LiAg2Al in Fm-3m, cubic was studied in r2SCAN meta-GGA, where its product of λ and the phonons' mean square energy in r2SCAN equals 152 meV² and its logarithmic mean energy of the phonons that couple in r2SCAN equals 15.5 meV.